Formula, Method, Ta-H bond length in the first product (bond formed by the reaction) [Å], MBO of the newly formed Ta–H bond in product 1, First product's Hirshfeld charge on tantalum [e], "H-I distance (new bond, second product) [Å]", BO_Mayer(H–I) of the new bond in product 2
the gas-phase protolysis TaH3I2 + H2 → TaH4I + HI, ωB97X-D3(BJ), 1.75, 0.97, 0.52, 1.61, 0.99